* InLuO2F2 (Pc): r²SCAN+D4 formation enthalpy -3.2 eV atom⁻¹
* Au2PdLa (R3m): DFT-PBEsol formation enthalpy -0.6 eV atom⁻¹